Computed values

Calculations on YTaN2O (space group Fmmm) with SCAN (remark: doubtful: it includes the strain energy of another functional's geometry) yield a ΔE_f of -2.15 eV per atom.
Calculations on VSn2PtTe8 (space group P-3m1, no. 164) with rev-vdW-DF2 yield a net magnetic moment μ of 0.14 μB/atom.
With rev-vdW-DF2, we obtain for beta-GaS (space group P63/mmc) (+2.25% shear strain between [11-20] and [1-100]) (remark: doubtful) an effective mass of electrons of 0.40 m_0.
Calculations on Sn2VS3Te3 (space group P3m1) with PBEsol+DMFT yield a largest long-lived d-shell local moment in the paramagnetic state of 1.660 Bohr magnetons, a largest unscreened (instantaneous) d-shell local moment of 2.311 Bohr magnetons and a m*/m_band of 2.479.
With r2SCAN meta-GGA, we obtain for TlRhS2 (space group R3m) (remark: doubtful: the gap is so narrow that the bands may be crossed or inverted) a theoretical E_g of 0.07 eV.
With r2SCAN meta-GGA, we obtain for Pb3Sn2Se5 (space group I4/mmm, no. 139) (under biaxial strain of +1% in the (001) plane) an E_strain of 2.305 meV per atom and an average in-plane stress (tensile positive) of 1.308 GPa.
With HSE06 hybrid DFT, we obtain for MgZnLa2Ge2 (space group Immm) a theoretical E_g of 0.00 eV.
Calculations on A15 Nb3In ([110] axis strained uniaxially by -0.75%) with PET-OMat-S (machine-learned potential) yield an E_strain of -0.338 meV per atom and a uniaxial tensile stress (negative in compression) of 0.503 GPa.
With MACE-MPA-0 (machine-learned potential), we obtain for CaCoNi2Ga4 (space group R-3m, no. 166) (under biaxial strain of +0.75% in the (10-10) plane) an E_strain of 0.703 meV per atom and an average in-plane stress (tensile positive) of 0.935 GPa.
Calculations on scheelite-type PbWO4 (space group I41/a, no. 88) ([001] axis strained uniaxially by +0.5%) with HSE06 hybrid DFT yield a theoretical lowest direct bandgap of 4.647 eV, an E_strain of 0.037 meV per atom and a uniaxial tensile stress (negative in compression) of 0.323 GPa. When unstrained PbWO4 (scheelite, I41/a) is measured, the band gap is 3.9 eV.
Calculations on CaPtAl4Ge2 (space group R-3m, no. 166) with DFT (PBEsol) yield an electronic density of states near the Fermi level (within about 0.2 eV) of 0.317 states/eV per atom.
With DFT (PBEsol), we obtain for PrGaO3 (space group Pm-3m, no. 221) an average volume per atom of 11.3 Å^3/atom.
Calculations on Ga8N7Sb (space group I-42m, no. 121) with PET-OMat-S (machine-learned potential) yield a ΔE_f of -0.20 eV per atom.
Calculations on In5Ga2PSb6 (space group R3m, no. 160) (under biaxial strain of -1% in the (0001) plane) with DFT (PBEsol) yield an E_strain of 1.996 meV per atom and an average in-plane stress (tensile positive) of -0.998 GPa.
With DFT-LDA, we obtain for Pb2ZrSnO6 (space group Pm) (remark: doubtful: it includes the strain energy of another functional's geometry) a ΔE_f of -2.13 eV per atom.
With MS2, we obtain for Mg2TaN3 (space group C2/c, no. 15) (uniaxially strained by +1.5% along [010], zero transverse strain) a theoretical E_g of 1.85 eV.